HSE06 predicts that the (100) surface of URh2Ge2 in P4/nmm (4.1 Å film) (remark: not the ground state) has an average DOS within approximately ±0.2 eV of the Fermi level of 0.250 states/eV per atom, a spin polarization ratio near the Fermi energy of 4.05 % and a maximum spin magnetic moment on a single atom of 1.940 Bohr magnetons.
r²SCAN predicts that the neutral V_Pt defect in Al2NiPt in I-4m2 (36-atom cell, from the pure elements) has an energy of formation of 2.53 eV.
HSE12s gives Ga6AgSr in P4/mmm a computed Eg of 0.00 eV.
HSE06 gives a (10-11)-oriented Cd2Th surface in P6/mmm (13.3 Å film) a computed Eg of 0.00 eV.